First-principles data

Within r2SCAN + Boltzmann transport with a constant relaxation time, LaIr₂Ge₂ in P4/nmm, tetragonal (r2SCAN structure) (remark: this method missed its lab check on Hall coefficients for a constant mean free path; a component's sign depends on the scattering that is assumed; so anisotropic that a polycrystal's value can lie far from the mean) is found to have an ordinary weak-field Hall coefficient at 295 K (negative if electron-like) (field along a) of 5.58 ×10⁻¹⁰ m³/C, an ordinary weak-field Hall coefficient at 295 K (negative if electron-like) (field along c) of -0.054 ×10⁻¹⁰ m³/C and an ordinary weak-field Hall coefficient at 295 K (negative if electron-like) (averaged over directions) of 3.70 ×10⁻¹⁰ m³/C.

Within LAK + Boltzmann transport with a constant relaxation time, ZrNiH in Cmcm, orthorhombic (r2SCAN structure, axes a < c < b) (remark: the same calculation in r2SCAN missed its lab check on Hall coefficients for a constant mean free path; so anisotropic that a polycrystal's value can lie far from the mean) is found to have an ordinary weak-field Hall coefficient at 295 K (negative if electron-like) (field along a) of -0.345 ×10⁻¹⁰ m³/C, an ordinary weak-field Hall coefficient at 295 K (negative if electron-like) (field along b) of 0.480 ×10⁻¹⁰ m³/C, an ordinary weak-field Hall coefficient at 295 K (negative if electron-like) (field along c) of 2.02 ×10⁻¹⁰ m³/C and an ordinary weak-field Hall coefficient at 295 K (negative if electron-like) (averaged over directions) of 0.717 ×10⁻¹⁰ m³/C.